First-principles data

Fe6ScAlN (space group P4mm), 1 + 1 superlattice by hybrid DFT (HSE06) -> largest spin moment on one atom 2.800 μB
Am2O2BrCl (space group P21/m), 2 + 2 superlattice by DFT-PBEsol -> largest spin moment on one atom 6.015 μB
HfVSe2S2 (space group P-3m1, no. 164), m/n superlattice, m = 2, n = 2 by HSE06+D3(BJ) -> largest spin moment on one atom 1.190 μB
Mg4Co2Zn3Cd3 (space group R-3m, no. 166), m/n superlattice, m = 2, n = 2 by DFT (r2SCAN) (remark: doubtful) -> largest spin moment on one atom 1.853 μB
BaEuCu2Se2F2 (space group P4mm, no. 99), m/n superlattice, m = 1, n = 1 by hybrid DFT (HSE06) -> largest spin moment on one atom 6.717 μB
GdLuO3 (space group P-3m1, no. 164), m/n superlattice, m = 2, n = 2 by DFT (r2SCAN) -> largest spin moment on one atom 6.749 μB
MnSeS (space group P-3m1, no. 164), m/n superlattice, m = 4, n = 4 by hybrid DFT (HSE06) -> largest spin moment on one atom 3.633 μB
DyCuOSe (space group P4/nmm, no. 129) by hybrid DFT (HSE06) -> largest spin moment on one atom 4.921 μB
Li2MnBr4 (space group Cmmm, no. 65) by WC -> largest spin moment on one atom 4.295 μB, magnetocrystalline anisotropy (positive for an easy axis) -0.008 meV/atom, magnetocrystalline anisotropy per volume (positive for an easy axis) -0.057 MJ/m³, orbital moment of the most magnetic element 0.015 μB
CsGdSe2 (space group R-3m, no. 166) by HSE12s -> largest spin moment on one atom 7.053 μB
MgIr2CoC (space group P4/mmm, no. 123) by DFT (r2SCAN) (remark: doubtful) -> largest spin moment on one atom 1.617 μB
ErVS4 (space group I4_1/amd, no. 141) by hybrid DFT (HSE06) -> largest spin moment on one atom 2.998 μB
NaCuMnSe2 (space group P3m1, no. 156) by DFT (LDA) -> largest spin moment on one atom 4.066 μB